Formula & Case & Method & Remark & log10 prefactor (s⁻¹, incl. ZPE term, 25 °C) & log10 prefactor (s⁻¹, incl. ZPE term, 400 °C) & log10 prefactor (s⁻¹, incl. ZPE term, 900 °C) \\
\hline
non-crystalline HfAl$_2$O$_5$ & reaction Al-O + H2 → Al-H + H-O of one molecule with one Al-O bond, one site selected for a low-lying product, d(Al–O) = 1.73 Å, ∠Al–O–Al = 116° and 125° involving this bond, attacked Al with 4 O neighbors, leaving O with 3 Al & transition-state theory on r2SCAN+rVV10 & not checked against measurements; a learned potential made the glass; the attacked bond doesn't fully break; no tunnelling or back reaction & 13.3 & 12.9 & 12.6 \\